According to HSE06, ZnHgIn₈Sb₈Se₂ in Cm, no. 8 (remark: doubtful: it includes the strain energy of another functional's geometry) has an energy of mixing ΔE_mix (reference states: HgIn₄Sb₄Se and ZnIn₄Sb₄Se, both in space group R3m) of -3.436 meV atom⁻¹.